formula, space group, theory, energy of mixing from MgHgSn2As4 and MgHgSn2P4 in the I-4 structure [meV/atom]
AsHgMgP3Sn2, P1, HSE06 hybrid DFT, 2.439